crystal  symmetry  case  theory  remark  surface energy per unit area [J/m^2]
niobium indium sulfide NbInS2  P-6m2  (11-20) surface, 6.6 Å thick  r2SCAN  -  1.1
(110) SrHN surface  I4mm  7.9 Å thick  PET-MAD-S 1.6+D3(BJ) (machine-learned potential)  -  0.4
SrMg2O3  Immm  (010) surface, 8.3 Å film  r2SCAN  -  1.1
(10-10) D019 SnNi3 surface  -  9.1 Å thick  HSE03  doubtful: it includes the strain energy of another functional's geometry  1.5
Hf3TiBi2P2  P3m1  (11-20) surface, 9.4 Å film  PET-OMAD-S (machine-learned potential)  -  1.5
(100) intermetallic AgInSn3 surface  C2/m  9.2 Å thick  PBEsol  -  0.5
cesium mercury tin telluride Cs2HgSnTe4  I-42m  (100) surface, 9.0 Å thick  r²SCAN+D3(BJ)  -  0.3
(010) intermetallic Ta2W4Mo surface  Cm  4.5 Å thick  r2SCAN  -  3.2
Ir4InSe8  F-43m  (001) surface, 5.3 Å film  PET-MAD-S 1.6 (machine-learned potential)  -  0.6
(001) ordered Mg0.5Zn0.5S surface  Pnma  6.9 Å thick  PBEsol+D3(BJ)  doubtful: it includes the strain energy of another functional's geometry  0.7
PbO2  C2/m  (110) surface, 8.8 Å film  LDA  doubtful: it includes the strain energy of another functional's geometry  1.3
Na2Li2SrP2  R-3m  (11-20) surface, 11.1 Å film  r²SCAN+D3(BJ)-ATM  -  0.9